Calculations on Al on Ge's site next to P on Ge's site in α-quartz GeO2 (space group P3121) with PBE0 yield a (+/0) CTL above the VBM of 1.24 eV.
Calculations on rhombohedral ZnMg₂Ba (space group R3m, No. 160) with r2SCAN meta-GGA yield a barium electric field gradient (V_zz) of -7.83 ×10²¹ V/m², a Ba quadrupolar asymmetry parameter η_Q of 0.00, a magnitude of the Ba quadrupole coupling constant of 44.7 MHz, a highest Ba NQR frequency of 22.3 MHz, a zinc electric field gradient (V_zz) of 4.54 ×10²¹ V/m² and a Zn quadrupolar asymmetry parameter η_Q of 0.00.
Calculations on electrons in C2H8NNaO6P2 (space group P-1) with r2SCAN + SOC yield a thermoelectric power at 300 K and a carrier density of 1e+21 cm⁻³ of -23 μV/K.
Calculations on Au-197 Moessbauer spectrometry of monoclinic AuAsSe (space group Cm, No. 8) with r2SCAN+rVV10 yield an Au Mössbauer ΔE_Q of 3.37 mm/s, a gold electric field gradient (V_zz) of 31.7 ×10²¹ V/m² and an Au quadrupolar asymmetry parameter η_Q of 0.08.
With r2SCAN+rVV10, we obtain for triclinic C₂₀H₁₄N₂ (space group P-1, No. 2) a mean net atomic charge of H from Bader analysis of 0.08 e.
With r2SCAN meta-GGA, we obtain for Nb6MoIr (space group Amm2) an iridium electric field gradient (V_zz) of 3.81 ×10²¹ V/m² and an Ir quadrupolar asymmetry parameter η_Q of 0.65.
With r2SCAN+rVV10, we obtain for a bilayer with GeBi₂Te₄ on top of Cu₂WS₄ an interface dipole Δ of -0.048 eV.
With r2SCAN+rVV10 shifted to the HSE06 gap, we obtain for C16H18N4O4 (space group P-1) a V_d of 15.
With HSE06 + SOC, we obtain for p-type carriers in rhombohedral Ga₄HgAs₄Se (space group R3m, No. 160) a largest ratio of power factor to scattering time at 300 K of 4.2 ×10¹⁰ W/(m K² s), a largest ratio of power factor to scattering time at 600 K of 15 ×10¹⁰ W/(m K² s) and a largest ratio of power factor to scattering time at 900 K of 29 ×10¹⁰ W/(m K² s).
With r2SCAN+rVV10, we obtain for Fm-3m Co(100) on Pbam Ti9Se2(010) (remark: the work of separation missed its lab check) an ideal work of separation of 2.83 J m-2.
Calculations on the 193Ir Mössbauer spectrum of La4Ir2Te (space group R-3m) with r2SCAN+rVV10 yield an Ir Mössbauer ΔE_Q of -0.73 mm/s, an iridium electric field gradient (V_zz) of -4.72 ×10²¹ V/m² and an Ir quadrupolar asymmetry parameter η_Q of 0.00.
Calculations on a film of monoclinic Bi₂Se₃O₁₀(110) on cubic CaF₂(111) with r2SCAN+rVV10 with HSE06 band edges (remark: this method missed its lab check) yield a conduction band lineup (Bi₂Se₃O₁₀ measured from CaF₂) of -2.89 eV.
With r2SCAN with HSE06 band edges, we obtain for Nb on Hf's site in Lu4Hf3O12 (space group P-1) (site 1a at 0 0 0) a (+/0) CTL above the VBM of 4.17 eV, a (+/0) CTL below the CBM of 2.03 eV, a (0/-) CTL above the VBM of 5.01 eV, a (0/-) CTL below the CBM of 1.19 eV, a (-/2-) CTL above the VBM of 5.33 eV and a (-/2-) CTL below the CBM of 0.87 eV.
With r2SCAN + SOC, we obtain for Pt2NiAl (space group I4/mmm) an anisotropy constant K of 1.24 MJ/m³, a magnetic anisotropy energy (MAE) of 0.42 meV per magnetic atom, a μ₀H_a of 15 T, a magnetic hardness parameter κ of 6.02 and a theoretical maximum energy product of 9 kJ/m³.
With G0W0@HSE06, we obtain for La3CuO2S3 (space group Pnma) (on the r2SCAN structure) a calculated minimum direct band gap of 2.32 eV.
Calculations on Sr4Pt4Si (space group P42/n) with r2SCAN meta-GGA yield a platinum electric field gradient (V_zz) of -23.9 ×10²¹ V/m² and a Pt quadrupolar asymmetry parameter η_Q of 0.60.